First-principles data

With HSE06, we obtain for CoAl2SO8 [Cmmm] (+1.6% biaxial strain in the (001) plane, other dimensions held) a largest spin moment on one atom of 0.937 μB and a mean in-plane stress, positive in tension of 7.423 GPa.
With BLYP+U+SOC, we obtain for YMg2La [Fm-3m] a density of states within about 0.2 eV of the Fermi level of 1.098 states/eV per atom.